Simulation summary

Formula; Case; Theory; Remark; E_f,eff (300 °C, stoichiometric bulk reference) [eV]
the Al adatom on Al-terminated CsCl-type OsAl(100); ideal cut, lowest-energy termination; RPBE; "not checked against measurements; uses lower magnetic states in which it wasn't relaxed"; 1.27